Calculated properties

RhPdBi4 (P4/mmm, no. 123) by r²SCAN+rVV10 -> NN Rh–Bi separation 2.88 Å, NN Pd–Bi separation 2.93 Å
(H3O)2SO4·6H2O (Cc, no. 9) by r²SCAN+rVV10 -> NN H–O separation 0.98 Å, NN S–O separation 1.48 Å
LaTeO4Cl (C2/m, no. 12) by r²SCAN -> NN Te–O separation 1.80 Å, NN La–O separation 2.42 Å, NN La–Cl separation 2.86 Å
V2MoCo9 (R3m, no. 160) by r²SCAN -> Co–Co nearest-neighbor distance 2.44 Å, NN V–Co separation 2.45 Å, NN Mo–Co separation 2.48 Å
Hf2Ni3Al5 (Cmc2_1, no. 36) by r²SCAN -> NN Ni–Al separation 2.37 Å, NN Hf–Ni separation 2.59 Å
Cd6GeO8 (Fm-3m, no. 225) by r²SCAN -> NN Ge–O separation 1.94 Å, NN Cd–O separation 2.32 Å
Rb2GeCl4F2 (C2/m, no. 12) by r²SCAN+rVV10 -> NN Ge–F separation 1.80 Å, NN Ge–Cl separation 2.30 Å, NN Rb–F separation 2.94 Å
Sr3ScP3 (P2_1/c, no. 14) by r²SCAN+rVV10 -> NN Sc–P separation 2.50 Å, NN Sr–P separation 2.93 Å
La2CoScO6 (Fm-3m, no. 225) by r²SCAN+U -> NN Co–O separation 1.88 Å, NN Sc–O separation 2.02 Å, NN La–O separation 2.76 Å
C14H14B2N2O12Pt (P-1, no. 2) by r²SCAN+rVV10 -> NN Pt–O separation 2.01 Å
AgCr(SeO3)2 (Pna2_1, no. 33) by r²SCAN+U -> NN Se–O separation 1.69 Å, NN Cr–O separation 1.97 Å, NN Ag–O separation 2.41 Å
Ca2CeTaN4 (P2/m) by r²SCAN -> NN Ta–N separation 2.12 Å, NN Ce–N separation 2.38 Å, NN Ca–N separation 2.44 Å